zero-dimensional perovskite tetracesium lead hexabromide, Cu at the Pb position, 1 in 4
functional: r²SCAN
ΔE_sub: 2.49 eV

HgSn2Se3 (C2/c, monoclinic), As at the Se position (4-fold site), 1 in 12
functional: HSE06
remark: doubtful: it includes the strain energy of another functional's geometry
ΔE_sub: 1.08 eV

Cr (Pm-3n), Hf substituting for Cr (14-fold site), 1 in 32
functional: HSE06
ΔE_sub: 1.70 eV

Al4GaIn2P7 (Imm2, orthorhombic), Tl at the In position, 1 in 4
functional: r²SCAN
ΔE_sub: 1.10 eV

iron monosilicide (Pm-3m, cubic), Zn at the Si position, 1 in 16
functional: r²SCAN
ΔE_sub: 0.58 eV

Ba4OBr6 (P63mc), Y substituting for Ba (10-fold site), 1 in 16
functional: HSE06
ΔE_sub: 2.60 eV

Ta3B2 (P4/mbm, tetragonal), Na at the Ta position (12-fold site), 1 in 18
functional: PBEsol
ΔE_sub: 4.17 eV

dicobalt phosphide (P-62m, hexagonal), Ni at the Co position (4-fold site), 1 in 18
functional: PBEsol
ΔE_sub: -0.01 eV